First-principles data

Q: What does vdW-DF2 give for a neutral cadmium vacancy (next to 4 Se) in Cd5S2Se3 [I-4m2, no. 119] (vs. pure elements, 30 atoms/cell) (remark: doubtful: it includes the strain energy of another functional's geometry)?
A: The formation energy is 2.5 eV.

Q: What does r2SCAN give for a neutral silicon vacancy (site 1 of 5) in SiGe [Pmm2, no. 25] (64-atom supercell, Ge-rich conditions) (remark: doubtful: a label or description may not fit the structure that was computed)?
A: The formation energy is 3.3 eV.

Task: estimate the PBEsol result for a neutral iridium vacancy (site 2 of 2) in Nb5Ir4Zn [P4/mmm, no. 123] (vs. pure elements, 40 atoms/cell).
Answer: formation energy 3.2 eV

Task: estimate the LDA result for a neutral H interstitial in Pt7Ag [Fm-3m] (32-atom cell, Pt-rich) (remark: doubtful: it includes the strain energy of another functional's geometry).
Answer: formation energy 0.0 eV

Q: What does r2SCAN+SOC give for a neutral fluorine vacancy in Ca5NbN4F2 [Amm2, no. 38] (vs. pure elements, 36 atoms/cell) (remark: doubtful: it includes the strain energy of another functional's geometry)?
A: The formation energy is 5.6 eV.

Task: estimate the PBEsol result for a neutral silver vacancy (site 3 of 7) in AuAg14Zn [Amm2, no. 38] (vs. pure elements, 32 atoms/cell).
Answer: formation energy 0.9 eV

Task: estimate the r2SCAN result for a neutral O vacancy (next to 1 Bi and 1 Ta) in K4Ta3BiO12 [Im-3m] (40-atom cell, from the pure elements).
Answer: formation energy 1.8 eV

Task: estimate the LDA result for a neutral copper vacancy (site 2 of 2) in AgCu4F8 [C2/m, no. 12] (vs. pure elements, 26 atoms/cell) (remark: doubtful: it includes the strain energy of another functional's geometry).
Answer: formation energy 1.6 eV

Task: estimate the PBEsol result for a neutral N-on-P antisite in In3N2P [Cc] (36-atom cell, from the pure elements).
Answer: formation energy 0.5 eV

Task: estimate the r2SCAN+SOC result for a neutral zirconium vacancy (site 4 of 4) in Hf2Zr4TiN7 [Cm, no. 8] (vs. pure elements, 42 atoms/cell) (remark: doubtful: it includes the strain energy of another functional's geometry).
Answer: formation energy 2.4 eV

Q: What does r2SCAN+SOC give for a neutral yttrium-on-magnesium antisite in Mg3Y3PtCuZn [P3, no. 143] (vs. pure elements, 27 atoms/cell) (remark: doubtful: it includes the strain energy of another functional's geometry)?
A: The formation energy is 0.5 eV.

Task: estimate the PBEsol result for a neutral platinum vacancy (5-fold site) in Sr2RuPt3Ge4 [P-4m2, no. 115] (vs. pure elements, 30 atoms/cell).
Answer: formation energy 1.8 eV

Task: estimate the r2SCAN result for a neutral oxygen vacancy (next to 1 Al and 3 Ga) in Mg2Ga3AlO8 [R3m, no. 160] (vs. pure elements, 28 atoms/cell).
Answer: formation energy 6.3 eV

Q: What does r2SCAN+SOC give for a neutral palladium vacancy in La2PdSi3 [Fmmm, no. 69] (vs. pure elements, 24 atoms/cell) (remark: doubtful: it includes the strain energy of another functional's geometry)?
A: The formation energy is 2.3 eV.

Task: estimate the PBEsol result for a neutral yttrium vacancy in BaYB12 [Fm-3m, no. 225] (vs. pure elements, 56 atoms/cell).
Answer: formation energy 4.3 eV

Q: What does r2SCAN give for a neutral germanium vacancy (site 1 of 3) in Sr2PtNi3Ge4 [P-4m2, no. 115] (vs. pure elements, 30 atoms/cell)?
A: The formation energy is 1.9 eV.

Q: What does PET-MAD-S 1.6 (machine-learned potential) give for a neutral indium vacancy (site 1 of 8) in In8P4As3Sb [P3m1, no. 156] (vs. pure elements, 48 atoms/cell)?
A: The formation energy is 4.4 eV.

Task: estimate the vdW-DF-cx result for a neutral Zn-on-Ag antisite in IrAg2Zn5 [C2/m] (32-atom cell, from the pure elements) (remark: doubtful: it includes the strain energy of another functional's geometry).
Answer: formation energy 0.1 eV

Task: estimate the PBEsol result for a neutral S-on-Se antisite (site 2 of 5) in a sheet of Hf2TaSSe5 (27-atom cell, from the pure elements).
Answer: formation energy -0.4 eV

Task: estimate the PET-OMat-S (machine-learned potential) result for a neutral silicon vacancy (site 3 of 8) in Si2CGe [Cm, no. 8] (vs. pure elements, 48 atoms/cell).
Answer: formation energy -1.9 eV

Q: What does HSE06+D3(BJ) give for a neutral Br interstitial in ReCl2Br2 [Immm] (30-atom cell, from the pure elements) (remark: doubtful: it includes the strain energy of another functional's geometry)?
A: The formation energy is 2.1 eV.

Task: estimate the HSE06 result for a neutral manganese vacancy in ZrMnGa5 [P4/mmm, no. 123] (vs. pure elements, 28 atoms/cell) (remark: doubtful: it includes the strain energy of another functional's geometry).
Answer: formation energy -0.7 eV

Q: What does r2SCAN give for a neutral iridium vacancy (next to 12 Ir) in Ir3Rh [P4/mmm, no. 123] (32-atom supercell, Ir-rich conditions)?
A: The formation energy is 1.7 eV.

Q: What does PBEsol give for a neutral strontium vacancy (site 6 of 7) in BaSr15 [P4/mmm, no. 123] (32-atom supercell, Sr-rich conditions)?
A: The formation energy is 1.1 eV.

Q: What does PBEsol give for a neutral lanthanum vacancy in LaAsS [Pnma, no. 62] (vs. pure elements, 48 atoms/cell)?
A: The formation energy is 7.7 eV.

Q: What does GAM give for a neutral Zn-on-Co antisite in Co2ZnSn4 [R-3m] (28-atom cell, from the pure elements) (remark: doubtful: it includes the strain energy of another functional's geometry)?
A: The formation energy is 0.8 eV.

Q: What does PBEsol give for a neutral silicon vacancy in ZrPd2Si2 [I4/mmm, no. 139] (vs. pure elements, 25 atoms/cell)?
A: The formation energy is 2.3 eV.

Task: estimate the HSE06 result for a neutral magnesium vacancy in MgY2ScC [P4/mmm, no. 123] (vs. pure elements, 40 atoms/cell) (remark: doubtful: it includes the strain energy of another functional's geometry).
Answer: formation energy 1.5 eV

Task: estimate the MACE-MPA-0 (machine-learned potential) result for a neutral La-on-In antisite (8-fold site) in La3Zn8In3 [C2/m] (28-atom cell, from the pure elements).
Answer: formation energy 0.8 eV

Q: What does HSE06 give for a neutral potassium vacancy in KBe4As3 [P4/mmm, no. 123] (vs. pure elements, 32 atoms/cell) (remark: doubtful: it includes the strain energy of another functional's geometry)?
A: The formation energy is 2.2 eV.

Task: estimate the PBEsol result for a neutral selenium-on-mercury antisite (site 1 of 2) in CdHgZnSe3 [P3m1, no. 156] (vs. pure elements, 36 atoms/cell).
Answer: formation energy 1.6 eV

Q: What does SCAN give for the neutral nitrogen self-interstitial in Ti6N5 [C2/m, no. 12] (33-atom supercell, N-rich conditions) (remark: doubtful: it includes the strain energy of another functional's geometry)?
A: The formation energy is -2.9 eV.